Computed values

We ran HSE06@PBE on a sheet of Zn3Pb2SiCl18 and found that its EA is 5.98 eV.
We ran PBEsol on ZrTaGe2 in Immm and found that its DOS within ~0.2 eV of EF is 0.458 states/eV per atom and its average band velocity magnitude at EF is 5.904 10⁵ m/s.
When pyrochlore ytterbium titanate is calculated with HSEsol (remark: 4f levels left out), the theoretical Eg^dir is 4.241 eV.
We ran PET-OMat-S (machine-learned potential) on In₂Ga₄As₅Sb in No. 156 (-2% [112̄0] uniaxial strain) and found that its mean atomic volume is 26.5 Å³ per atom.